Ti6Pt5Zn (space group C2/m) | DFT (r2SCAN) | partial DOS of Ti 3d states at E_F per eV and Ti atom: 0.91 | partial DOS of Pt 5d states at E_F per eV and Pt atom: 0.24 | partial DOS of Zn 3d states at E_F per eV and Zn atom: 0.027
Eu4P2I3 (space group P-3m1) | r2SCAN+rVV10 | partial DOS of Eu 5d states at E_F per eV and Eu atom: 0.12 | partial DOS of Eu 4f states at E_F per eV and Eu atom: 2.67 | partial DOS of P 3p states at E_F per eV and P atom: 0.21 | partial DOS of I 5p states at E_F per eV and I atom: 0.065
CoNiSn6 (space group C2/m) | DFT (r2SCAN) | partial DOS of Co 3d states at E_F per eV and Co atom: 0.71 | partial DOS of Ni 3d states at E_F per eV and Ni atom: 0.33 | partial DOS of Sn 5s states at E_F per eV and Sn atom: 0.062 | partial DOS of Sn 5p states at E_F per eV and Sn atom: 0.19
La2YCoSn (space group P4/mmm) | DFT (r2SCAN) | partial DOS of La 5d states at E_F per eV and La atom: 0.62 | partial DOS of La 4f states at E_F per eV and La atom: 0.10 | partial DOS of Y 4d states at E_F per eV and Y atom: 0.39 | partial DOS of Co 3d states at E_F per eV and Co atom: 0.21 | partial DOS of Sn 5s states at E_F per eV and Sn atom: 0.006 | partial DOS of Sn 5p states at E_F per eV and Sn atom: 0.15
Mn3Al2Ge (space group Cmmm) | DFT (r2SCAN) | partial DOS of Mn 3d states at E_F per eV and Mn atom: 0.59 | partial DOS of Al 3p states at E_F per eV and Al atom: 0.16 | partial DOS of Ge 4s states at E_F per eV and Ge atom: 0.013 | partial DOS of Ge 4p states at E_F per eV and Ge atom: 0.16
CaY2Cu2AgIn3 (space group Amm2) | DFT (r2SCAN) | partial DOS of Ca 3d states at E_F per eV and Ca atom: 0.50 | partial DOS of Y 4d states at E_F per eV and Y atom: 0.88 | partial DOS of Cu 3d states at E_F per eV and Cu atom: 0.085 | partial DOS of Ag 4d states at E_F per eV and Ag atom: 0.049 | partial DOS of In 5s states at E_F per eV and In atom: 0.035 | partial DOS of In 5p states at E_F per eV and In atom: 0.48
CaLaCuGe3 (space group Fmmm) | DFT (r2SCAN) | partial DOS of Ca 3d states at E_F per eV and Ca atom: 0.45 | partial DOS of La 5d states at E_F per eV and La atom: 0.83 | partial DOS of La 4f states at E_F per eV and La atom: 0.093 | partial DOS of Cu 3d states at E_F per eV and Cu atom: 0.084 | partial DOS of Ge 4s states at E_F per eV and Ge atom: 0.019 | partial DOS of Ge 4p states at E_F per eV and Ge atom: 0.22
Sr2Ag3GaAl4 (space group P-4m2) | DFT (r2SCAN) | partial DOS of Sr 4d states at E_F per eV and Sr atom: 0.53 | partial DOS of Ag 4d states at E_F per eV and Ag atom: 0.069 | partial DOS of Ga 4s states at E_F per eV and Ga atom: 0.046 | partial DOS of Ga 4p states at E_F per eV and Ga atom: 0.28 | partial DOS of Al 3p states at E_F per eV and Al atom: 0.53